## quadruple perovskite Sn₄Cu₃SrO₁₂
r2SCAN+U (on a learned potential's structures, which DFT didn't relax again where its forces were small, with any size correction from that potential's own relaxations) results
O vacancy migration barrier along the lowest-energy path: 0.97 eV

## Cu₂SrGeS₄ (P3₂21), neutral Cu-site vacancy, under copper-rich conditions
r²SCAN results
E_f: 0.50 eV